DFT results

C36H36Fe2O2S2Sn [P1] by r2SCAN+rVV10 => n(S 3p) per atom summed over filled states 2.7, sulfur 3p band centre (filled states only, valence band top at zero) -5.70 eV
SrRu4Bi12 [Im-3] by r2SCAN+rVV10 => Fermi-level density of states g(EF) in the presence of SOC 0.49 per eV per atom
CaPdVO5 [P-1] by r2SCAN meta-GGA => energy offset ΔE to the next same-spin valence band 0.02 eV
Li5Mn6O12 [P1] by r2SCAN+U => energy above the convex hull 38 meV/atom, calculated density 4.20 g/cm³